Simulation summary

crystal	space group	functional	permittivity at 633 nm (ε1)	permittivity at 633 nm (ε2)
intermetallic ZrNiAl5	P4/mmm	r2SCAN	3.7	19